DFT results

Crystal & Symmetry & Theory & Pugh's ratio B/G & Longitudinal wave velocity [km/s] & S-wave velocity V$_S$ [km/s] & Average sound velocity [km/s] & Characteristic Debye temperature Θ [K] & Minimum lattice thermal conductivity [W m⁻¹ K⁻¹] \\
\hline
CaBa$_2$Se$_3$ & P$\bar{3}$m1, #164 & r²SCAN+rVV10 & 1.70 & 4.09 & 2.35 & 2.61 & 243 & 0.48 \\